First-principles data

formula & symmetry & system & theory & result \\
\hline
hexagonal Ga$_2$ScN$_3$ & P6$_3$mc, no. 186 & - & GGA-PBE & lowest ω$_{opt}$(Γ) (< 0 if imaginary) 52.86 cm-1; ⟨ε$_∞$⟩ 6.443; polarization-averaged long-wavelength refractive index 2.538; double refraction (n$_e$ − n$_o$) -0.022 \\
orthorhombic TiW & Cmmm, no. 65 & - & PET-OMat-S (machine-learned potential) & lowest ω$_{opt}$(Γ) (< 0 if imaginary) 141.7 cm-1 \\
rhombohedral BTO & - & +1.6% biaxial strain in the (10-10) plane, other dimensions held & CHGNet 0.3.0+D3(BJ) (machine-learned potential) & lowest ω$_{opt}$(Γ) (< 0 if imaginary) 119.5 cm-1 \\
monoclinic ordered WSe$_{1.75}$Te$_{0.25}$ & Cm, no. 8 & - & PET-OMat-S+D3(BJ) (machine-learned potential) & lowest ω$_{opt}$(Γ) (< 0 if imaginary) 21.15 cm-1 \\